Calculated properties

With LDA, we obtain for ordered ZrSe₁.₅Te₀.₅ in P6̄m2 (remark: doubtful: it includes the strain energy of another functional's geometry) a formation energy per atom of -1.07 eV/atom.
Calculations on the lithium thallium ruthenium hydride LiTlRuH₆ in P312 with LDA (remark: doubtful: it includes the strain energy of another functional's geometry) yield a formation energy per atom of -0.12 eV/atom.
With EAM (force field), we obtain for intermetallic MgZrCu in P4/nmm (remark: doubtful: it relaxed to a cell whose proportions differ from the given one's by over 8%) an elastic stiffness c44 of 43.45 GPa, an isotropic Poisson ratio (VRH) of 0.305, a longitudinal wave speed c_L in a polycrystal of 4.374 km/s, a speed of sound (shear waves, polycrystal) of 2.316 km/s and a Debye temperature derived from elastic moduli of 287.7 K.
Calculations on PdNi2Al in P4/mmm (-0.5% uniaxial strain along [001]) with HISS (remark: doubtful: the cell isn't fully relaxed) yield a magnetization M of 0.52 Bohr magnetons per atom.
Calculations on intermetallic SrAgBi in I4₁md (at 4 GPa) with HSE06 yield a calculated energy gap of 0.00 eV.
Calculations on ordered Mg₀.₅Zn₀.₅Se in I4̄2d with WC yield a calculated energy gap of 1.83 eV.
With HSE06, we obtain for C1 Si8 Sn1 in R3m a volume per atom of 19.4 A^3/atom.
Calculations on ordered Ge₀.₇₅Si₀.₂₅O₂ in Immm (on the lattice of Sn3SiO8) with AM05 yield a calculated energy gap of 0.00 eV.
Calculations on the scandium gallium tungsten oxide ScGaWO₆ in P3̄1c with PBEsol yield a m_e* of 1.11 m_0.
Calculations on Sr2PdPtGe6 in Amm2 with PBEsol yield a Debye temperature derived from elastic moduli of 253.4 K.
Calculations on Cl4 Cs1 F2 K1 Mn1 in I4̄m2 with r2SCAN+rVV10 yield a formation energy per atom of -2.19 eV/atom.
With PBEsol+DMFT, we obtain for intermetallic HfFeIrZn in F4̄3m (on the lattice of TiFeIrZn) a long-time d-shell moment in the paramagnet (maximum over sites) of 0.814 μB, a highest instantaneous on-site magnetic moment of the d electrons of 1.828 μB and a ratio of the quasiparticle effective mass to the band mass of 1.652.